Simulation summary

compound; symmetry; theory; remark; mixing energy relative to Pt2Ge and Pd2Ge in the P-62m structure [meV per atom]
Pd4Pt2Ge3; Amm2; HISS+SOC; doubtful: the cell and its end members may not have kept one structure; -43.31